Calculated properties

At the HSE06+D3 level, otavite (CdCO3) in R-3c shows a calculated band-gap energy of 4.79 eV.
At the r²SCAN+D3 level, bcc molybdenum shows a length of lattice vector a of 3.137 Å. When it is measured, a = 3.14 Å (bcc, 298 K).